Calculated properties

With PBEsol, we obtain for the (110) surface plane of orthorhombic TiVGe<sub>2</sub>Si<sub>2</sub> in No. 22 (4.1 Å film) an electron work function of 4.33 eV.
Calculations on a P substitutional on Si (next to 4 C) in orthorhombic SiC in No. 51 (1 in 16) with r2SCAN (remark: doubtful: it includes the strain energy of another functional's geometry) yield a substitution energy E<sub>sub</sub> of 1.88 eV.
Calculations on tetragonal KPb in No. 123 with PBE (remark: doubtful: the cell and its end members may not have kept one structure) yield an enthalpy of mixing ΔH<sub>mix</sub> with respect to pure Fm-3m potassium and Fm-3m lead of -56.17 meV per atom.
Calculations on the (100) surface plane of tetragonal ordered Ba<sub>0.5</sub>Sr<sub>0.5</sub>Si<sub>2</sub> in No. 119 (6.7 Å film) with WC yield a theoretical energy band gap of 0.00 eV.
Calculations on monoclinic Cr<sub>5</sub>Te<sub>5</sub>S<sub>3</sub> in No. 8 with SevenNet-l3i5 (machine-learned potential) yield a compression modulus of 37 GPa.
Measurements on SiO2 (amorphous) find an ionisation energy of 9.4 eV. Calculations on the (0001) surface plane of α-quartz SiO<sub>2</sub> in No. 154 (5.5 Å film) with PBE yield a valence band maximum below the vacuum level of 8.25 eV.
Calculations on α-Sn in No. 227 with LDA (remark: doubtful) yield a DOS within ~0.2 eV of E<sub>F</sub> of 0.029 states/eV per atom.
Calculations on the (110) surface plane of double perovskite LiBa<sub>2</sub>ReO<sub>6</sub> (11.4 Å film) with PBEsol yield a mean nearest-neighbor separation of 2.061 Å, a slab thickness between the outermost nuclei of 11.06 Å and a separation of the closest pair of atoms of 1.788 Å.